formula	case	method	remark	equilibrium charge state for E<sub>F</sub> = E<sub>VBM</sub> of a-In<sub>2</sub>O<sub>3</sub> [e]	q(E<sub>F</sub> = E<sub>CBM</sub>), a-In<sub>2</sub>O<sub>3</sub> [e]
Sn substituting for In near the a-HfO<sub>2</sub>/a-In<sub>2</sub>O<sub>3</sub> interface	3.0 Å from interface 1 on the amorphous In<sub>2</sub>O<sub>3</sub> side	r2SCAN	one site in one model; shallow levels aren't counted; includes a wider rearrangement of the stack	3	1